Computed values

BaSrAu₃ (space group Amm2, no. 38) (at p = 4 GPa) was studied in SOGGA, where its volume equals 25.4 A^3/atom.